DFT results

crystal, symmetry, case, functional, remark, result
Al1 Ga1 In1 N3, I4mm, -, SCAN, -, conduction-band effective mass 0.49 m₀
Pd12 W1, Im3̄, -, PET-OMat-S (machine-learned potential), without LO-TO splitting, ω_max(Γ) 217 cm⁻¹
ordered InTe₀.₅Se₀.₅, P3m1, -, HSE06+D3, -, computed bandgap energy 0.9 eV
SnMoSSe3, Pm, -, r2SCAN+rVV10, -, unit-cell edge length a 5.868 Å; unit cell dimension b 3.577 Å; lattice constant c 6.739 Å; density ρ 5.679 g/cm^3; mean nearest-neighbor separation 2.492 Å; cell angle beta (conventional cell) 91.55 degrees
Pb5 S1 Se2 Te2, R3m, -, PBEsol, doubtful, reciprocal of the direction-averaged inverse hole effective mass 0.112 m₀
W5Si3, I4/mcm, -, r2SCAN, -, electronic DOS in a window of about ±0.4 eV centered on the Fermi energy 0.532 states/eV per atom
As1 Ce2 Cl2 I1, P4mm, uniaxial [001] strain of +1%, PET-OMat-S (machine-learned potential), -, E_strain 0.702 meV/atom; uniaxial stress σ (positive in tension) 0.793 GPa
Cu8 Mn2 Pt1, C2/m, -, LDA, not the ground state, electronic DOS in a window of about ±0.4 eV centered on the Fermi energy 0.513 states/eV per atom; spin polarisation of the electronic states near the Fermi level -35.36 %; maximum atom-resolved spin moment 3.592 μ_B
S3 Sc1 Si1, P3̄1m, -, rVV10, -, bulk modulus K 35 GPa
Cd5 S5 Se1 Sn1, Cm, -, r2SCAN, -, V/N 26 A^3/atom
La4 Mn1 N4 Pd1, Cmmm, -, PBEsol, -, formation energy per atom -1.2 eV per atom
BaSbTe2F, P4/mmm, -, r2SCAN, -, formation energy per atom -1.5 eV per atom
C₂H₁₆B₉N, P2₁, -, r2SCAN-L, -, reciprocal of the direction-averaged inverse hole effective mass 3.458 m₀
LuZn2Ga, Cmcm, -, r2SCAN, -, electronic DOS in a window of about ±0.2 eV centered on the Fermi energy 0.251 states/eV per atom
Li2CuSbS4, Pc, -, r2SCAN, -, computed bandgap energy 1.3 eV
Cr6C5, C2/m, -, PBEsol, -, formation energy per atom -0.1 eV per atom
Ge3 Nb5 Ti1, R3, -, PET-OMat-S (machine-learned potential), -, elastic stiffness c11 191.8 GPa; elastic stiffness c12 111.7 GPa; elastic stiffness c13 105.2 GPa; elastic stiffness c33 249.3 GPa; elastic stiffness c44 44.33 GPa
Sc2OS2, P4/nmm, -, HSE06+D3(BJ), -, lowest q = 0 optical phonon frequency ν_opt (minus sign if imaginary) 16.70 cm⁻¹
Co1 O4 V1, Cmmm, +1% (100) biaxial strain, MS2, -, electronic DOS in a window of about ±0.2 eV centered on the Fermi energy 0.271 states/eV per atom
Ca2VInAl2S8, P-42m, -, PBEsol, -, bulk modulus K 41 GPa
Au2 Cd1 Ge1 S4, Pmn2₁, -, HSE06, -, computed minimum direct band gap 2.314 eV
O6 Sc1 Y3, R3, -, HSE06+BSE, -, exciton binding energy (lowest direct state) 0.843 eV; lowest dipole-allowed exciton energy 5.603 eV; BSE refractive index at 589 nm 2.088
C₂₀H₁₂F₂N₄O₄, Cc, -, SevenNet-l3i5+D3(BJ) (machine-learned potential), -, Hill shear modulus 4.40 GPa; Hill Young's modulus EH 11.87 GPa; νH 0.348
PdNi2Zn, P4/mmm, on the lattice of PdNi2Al, PET-OMat-S (machine-learned potential), -, bulk modulus K 169 GPa